Calculated properties

Compound  Space group  Case  Functional  Remark  Result
rocksalt InTe  -  -  LDA  -  density of states N(E) averaged over approximately EF ± 0.4 eV 0.428 states/eV per atom
Ge2SSe3  Cm  -1.2% biaxial strain in the (001) plane  PBEsol+D3(BJ)  -  E_strain 2.209 meV per atom; avg. in-plane stress (+ = tension) -0.952 GPa
tetragonal Ni₈Ga  #139  -  PBEsol  -  average volume per atom 10.6 Å^3/atom
trigonal In₂NAs  #156  ε_biax = -3% in the (101̄0) plane  r2SCAN  -  length of lattice vector c 6.366 Å; density 6.337 g/cm^3; mean NN distance 2.269 Å; minimum distance from In to its nearest neighbors 2.145 Å; distance from indium to the furthest atom in its first coordination sphere 2.359 Å; out-of-plane strain normal to (101̄0) 3.250 %
rhombohedral HfTiNiW₃  #160  -  PET-OMat-S (machine-learned potential)  -  ΔHf -0.04 eV per atom
triclinic AsP₃O₄F₄  #1  -  r²SCAN+D3(BJ)  doubtful: it relaxed to a cell whose proportions differ from the given one's by over 8%  average volume per atom 15.9 Å^3/atom
monoclinic AlSi₃C₃N  #6  -  M08-HX  -  calculated band gap Eg 6.02 eV
Y2Pt3PdSi2  P3m1  on the lattice of Y2Pt3PdGa2  TM  -  density of states N(E) averaged over approximately EF ± 0.2 eV 0.449 states/eV per atom